First-principles data

Q: What does RPBE give for Rh_6/θ-TaN(0001) with 1 ML NH occupying the next N sites (most favorable adsorption geometry found, cluster unreacted with the surface) (remark: the same calculation in r2SCAN+rVV10 missed its lab check; a lower flat form between the capping groups may have been missed; the intact adatom is only metastable; rests on an intact structure that is metastable against reacting with the surface; a cluster changed between flat and heaped in this method; an idealized termination; the flat form isn't level)?
A: The binding energy per atom against isolated adatoms (positive if bound) is 2.00 eV and the energy to detach one atom as an isolated adatom is 2.88 eV.

Q: What does r2SCAN+rVV10 give for the Co_n cluster (n = 6) on silylated α-cristobalite SiO2(101) (OSiMe3 coverage 2.4 nm⁻², OH coverage 2.4 nm⁻²) (most favorable adsorption geometry found, cluster unreacted with the surface) (remark: this method missed its lab check; may include a change of the surface itself; an atom lies within the surface; includes the cost of raising sunken adatoms to the surface; rests on an intact structure that is metastable against reacting with the surface)?
A: The binding energy per atom against isolated adatoms (positive if bound) is 1.82 eV and the energy to detach one atom as an isolated adatom is 2.56 eV.

Task: estimate the GGA-PBEsol result for a 4-atom gold cluster on the bare (110) surface of rutile TiO2 (most favorable adsorption geometry found, cluster unreacted with the surface) (remark: the same calculation in r2SCAN+rVV10 missed its lab check; depends on the slab's thickness).
Answer: binding energy per atom against isolated adatoms (positive if bound) 1.55 eV, energy to detach one atom as an isolated adatom 1.91 eV, energy per atom relative to the bulk metal 1.36 eV, binding energy per atom against free atoms (positive if bound) 2.37 eV and energy to split into adsorbed clusters of 2 and 2 atoms 0.64 eV

Task: estimate the GGA-PBEsol result for a 5-atom Bi cluster on the bare, p(2×2)-reconstructed Si(100) surface with buckled dimers (most favorable adsorption geometry found, cluster unreacted with the surface) (remark: the same calculation in r2SCAN+rVV10 missed its lab check).
Answer: binding energy per atom against isolated adatoms (positive if bound) 0.56 eV, energy to detach one atom as an isolated adatom 0.25 eV, binding energy per atom against free atoms (positive if bound) 3.44 eV and energy to split into adsorbed clusters of 3 and 2 atoms -0.71 eV

Task: estimate the rev-vdW-DF2 result for a 5-atom Ti cluster on β-Si3N4(10-10) with 4.5 NH2 and 4.5 NH per nm² (lowest form found, unreacted with the surface) (remark: the same calculation in r2SCAN+rVV10 missed its lab check; may include a change of the surface itself; a much lower form may have been missed; rests on an intact structure that is metastable against reacting with the surface; a cluster reacted with the surface in this method; the flat form isn't level).
Answer: binding energy per atom against isolated adatoms (positive if bound) 1.83 eV, energy to detach one atom as an isolated adatom 2.34 eV, energy per atom relative to the bulk metal 1.90 eV, binding energy per atom against free atoms (positive if bound) 3.49 eV and energy to split into adsorbed clusters of 3 and 2 atoms 2.93 eV

Q: What does RPBE give for the clean RuAl(110) surface with an adsorbed Ti_6 cluster (most favorable adsorption geometry found, cluster unreacted with the surface) (remark: the same calculation in r2SCAN+rVV10 missed its lab check)?
A: The binding energy per atom against isolated adatoms (positive if bound) is -0.27 eV, the energy to detach one atom as an isolated adatom is -0.38 eV, the energy per atom relative to the bulk metal is -0.28 eV, the binding energy per atom against free atoms (positive if bound) is 5.10 eV, the energy to split into adsorbed clusters of 4 and 2 atoms is -0.25 eV and the energy to split into adsorbed clusters of 3 and 3 atoms is -0.26 eV.

Q: What does r2SCAN+rVV10 give for 3-atom Fe nanocluster on bare Si-Co-Si-terminated CoSi2(111) (most favorable adsorption geometry found, cluster unreacted with the surface) (remark: this method missed its lab check; the flat form isn't level)?
A: The binding energy per atom against isolated adatoms (positive if bound) is -0.68 eV, the energy to detach one atom as an isolated adatom is -0.32 eV, the energy per atom relative to the bulk metal is 0.02 eV and the binding energy per atom against free atoms (positive if bound) is 4.87 eV.

Task: estimate the GGA-PBEsol result for a 5-atom Re cluster on bare TiC(100) (lowest form found, unreacted with the surface) (remark: the same calculation in r2SCAN+rVV10 missed its lab check).
Answer: binding energy per atom against isolated adatoms (positive if bound) 1.38 eV, energy to detach one atom as an isolated adatom 1.00 eV, energy per atom relative to the bulk metal 1.89 eV, binding energy per atom against free atoms (positive if bound) 6.89 eV and energy to split into adsorbed clusters of 3 and 2 atoms 3.90 eV